PBE predicts that niobium-site tin (Sn(Nb)) in TaNbO₅ (P1) (1 out of 4) (remark: doubtful) has a net spin moment of the cell of 0.457 μB and a largest spin moment on one atom of 0.045 μB.
vdW-DF-C09 predicts that Ag₂NiSn (100) (Pmn2₁) (6.8 Å thick) has a work function of 4.58 eV.
rev-vdW-DF2 gives a two-dimensional crystal of orthorhombic germanium monosulfide (Pnma) (2L) a cleavage energy of 0.54 J/m².
PET-MAD-S 1.6 (machine-learned potential) gives Li₃Ag (Pm3̄m) a formation energy of -0.10 eV per atom.
PBEsol gives a (110) surface slab of cobalt disilicide (thickness of about 8 Å, with substitution of the outermost Si by Fe) a mean distance to the nearest neighbour of 2.267 Å, a height between the outermost atoms of 5.717 Å and a distance from a replaced site to the nearest atom of the rest of the film of 2.292 Å.
PBEsol gives a (100) surface slab of IrPtSi₂ (thickness t ≈ 7 Å (ordered-cell indices), Ru substitution at the outermost Ir sites) a density of states within about 0.2 eV of the Fermi level of 0.522 states/eV per atom.
RPBE predicts that a neutral Nb vacancy in Li2TaNbO6 (R3) (40-atom cell, from the pure elements) (remark: doubtful: it includes the strain energy of another functional's geometry) has a formation energy of 16.52 eV.
r2SCAN+D3(BJ) gives a sheet of hexagonal GaTe (P63/mmc) (1 layer) an ionization energy of 5.52 eV. As measured, GaTe (C2/m) has an ionisation energy of 4.95 eV.
LDA predicts that a (0001) surface slab of FeCo₂ (~12 Å thick ({111} of the parent cubic lattice), outermost Co replaced by Pt) (remark: doubtful) has a magnetic moment of 1.44 μB per atom.
PBEsol gives B₄N₃P (Cm) a density of states within about 0.2 eV of the Fermi level of 0.183 states/eV per atom, a shear modulus (Hill average) of 61.41 GPa, a Young's modulus (Hill average) of 164.4 GPa, a Poisson's ratio (Hill average) of 0.339, a longitudinal speed of sound in a polycrystal of 9.618 km/s and a transverse speed of sound in a polycrystal of 4.750 km/s.
PBEsol predicts that AuCuFe₂Bi₂ (001) (P4̄m2) (15.2 Å thick) has a theoretical band gap of 0.00 eV.
LDA gives Cs₂PbGeI₆ (Pmc2₁) a volume of 39.3 Å³ per atom.
r2SCAN+rVV10 gives silicon-site thallium (Tl(Si)) in SiGe₁₁ (P3m1) (1 out of 4) (remark: doubtful: it includes the strain energy of another functional's geometry) a substitution energy of 1.32 eV.
PBE gives a neutral nitrogen-on-silicon antisite (N(Si)) (site 4 of 4) in SnGeSi₄N₈ (Pm) (calculated in a cell of 28 atoms) a mean outward shift of the defect site's first shell of neighbours of -0.116 Å and a largest shift of a host atom of 0.675 Å.
PBE gives HfZrMoW₃ (R3m) a density of 13.73 g/cm³, a mean distance to the nearest neighbour of 2.844 Å, a lattice constant a of 5.405 Å, a lattice constant c of 13.15 Å, a mean distance from W to its 6 nearest neighbours of 2.698 Å and a mean distance from Mo to its 6 nearest neighbours of 2.690 Å.
vdW-DF-cx predicts that the (100) surface of VCoB2 (I-4m2) (7.4 Å film) has a work function of 4.70 eV.
PBE gives a neutral P vacancy in Al2SbP (P-4m2) (32-atom cell) a theoretical gap between filled and empty levels of 0.000 eV.
r2SCAN predicts that a (001) surface slab of CoAl₂ (thickness of about 8 Å, with substitution of the outermost Al by Ga) has a work function of 4.26 eV.
PBE gives a neutral Nb vacancy (site 2 of 3) in TiNb3Al2C2 (P3m1) (32-atom cell, from the pure elements) (remark: doubtful) a formation energy of 4.46 eV.
LDA gives niobium phosphide (110) (I4₁md) (7.0 Å thick) (remark: doubtful: it includes the strain energy of another functional's geometry) a surface energy of 2.60 J/m².
rev-vdW-DF2 gives Rb₂NiTe₂ (010) (Immm) (12.3 Å thick) a work function of 3.70 eV.
PBE gives indium-site zinc (Zn(In)) in InGaAsBi (R3m) (1 out of 7) (remark: doubtful: it includes the strain energy of another functional's geometry) a substitution energy of 0.18 eV.
vdW-DF gives a (001) surface slab of iridium (thickness of about 10 Å, with substitution of the outermost Ir by Co) a density of states within about 0.2 eV of the Fermi level of 1.330 states/eV per atom, a spin polarisation near the Fermi level of -44.26 % and a largest spin moment on one atom of 1.799 μB.
HSE06@PBE predicts that CaFCl (112̄0) (P6₃/mmc) (7.9 Å thick) has a theoretical smallest direct gap of 6.901 eV.
r2SCAN predicts that a (100) surface slab of hafnium dioxide (≈8-Å-thick layer) has an electron affinity of 2.94 eV.
PBEsol predicts that TiSi₃C₄ (P3m1) has a lowest optical phonon at the zone centre (negative if imaginary) of 119.8 cm⁻¹.
r2SCAN+rVV10 gives YAuGe (112̄0) (P6₃mc) (6.6 Å thick) a work function of 4.28 eV.
MACE-MPA-0 (machine-learned potential) gives a neutral V-on-Ta antisite in VTaC2 (P4/mmm) (32-atom cell, from the pure elements) a formation energy of 0.75 eV.
LDA gives Bi substituting for Si in SnSiO4 (Cmmm) (1 in 4) (remark: doubtful) a net spin moment of the cell of 0.122 μB and a largest spin moment on one atom of 0.038 μB.
PBEsol gives HfTa2NbC4 (P2/m) a lattice constant a of 5.488 Å, a lattice constant b of 3.166 Å and a lattice constant c of 5.490 Å.
PBE predicts that PtNiGe₂ (010) (P2₁/m) (7.3 Å thick) has a density of states within about 0.2 eV of the Fermi level of 0.524 states/eV per atom.
revTPSS gives rock-salt lithium chloride (001) (Fm3̄m) (12.7 Å thick) an ionization energy of 7.11 eV.